Computed values

| Formula | Symmetry | System | Theory | Modulus of rigidity [GPa] | Young's modulus E [GPa] |
|---|---|---|---|---|---|
| SrAgBi | P6<sub>3</sub>/mmc | - | r2SCAN+rVV10 | 27 | 67 |
| MgMnSe<sub>2</sub> | P-4m2 | - | DFT (r2SCAN) | 16 | 44 |
| TlMnCrO<sub>4</sub> | Pmmn | - | r2SCAN+rVV10 | 34 | 90 |
| CsCaBi | Pnma | - | r2SCAN+rVV10 | 14 | 34 |
| Cs<sub>2</sub>CuCo(CN)<sub>6</sub> | Fm-3m | - | r2SCAN+rVV10 | 4 | 12 |
| half-Heusler LuPtBi | F-43m | - | DFT (r2SCAN) | 47 | 122 |
| ordered Zr<sub>0.2</sub>Ti<sub>0.8</sub>N | R-3m | - | DFT (r2SCAN) | 182 | 449 |
| TaMnSi | Pnma | - | DFT (r2SCAN) | 131 | 326 |
| CaAl<sub>2</sub>Si<sub>2</sub> | P-3m1 | nonmagnetic calculation | DFT (r2SCAN) | 47 | 114 |
| RbMgAs | P63/mmc | - | r2SCAN+rVV10 | 19.8 | 48.1 |
| DyRuSi | Pnma | - | DFT-PBE | 52 | 139 |
| CaMg2Al2N4 | P4/m | - | DFT-PBE | 34 | 94 |
| RbAuF<sub>2</sub> | Pa-3 | - | DFT (r2SCAN) | 6 | 15 |
| EuMgPd2 | Fm-3m | - | DFT-PBE | 7 | 21 |
| La<sub>2</sub>TiN<sub>3</sub>H | Immm | - | DFT (r2SCAN) | 94 | 236 |
| Li2CaSiO4 | I-42m | - | DFT (r2SCAN) | 60.2 | 151 |
| GdYb<sub>2</sub>Mg<sub>2</sub> | I4/mmm | - | DFT-PBE | 18 | 44 |
| cubic Na<sub>3</sub>AlH<sub>6</sub> | - | - | DFT (r2SCAN) | 16.5 | 42 |
| ScFe2Si2 | Pbcm | no spin | DFT (r2SCAN) | 89 | 231 |
| TiV<sub>2</sub>C<sub>3</sub> | P6<sub>3</sub>/mmc | - | DFT (r2SCAN) | 217 | 523 |
| HfZrReTc<sub>3</sub> | R3m | - | DFT (r2SCAN) | 31 | 89 |
| Gd5Ag2Au8In5 | I4/mmm | - | DFT (r2SCAN) | 20.9 | 58 |
| YCo2B2 | I4/mmm | - | DFT (r2SCAN) | 114.6 | 276 |
| LiCuO<sub>2</sub> | C2/m | - | r2SCAN+rVV10 | 52 | 132 |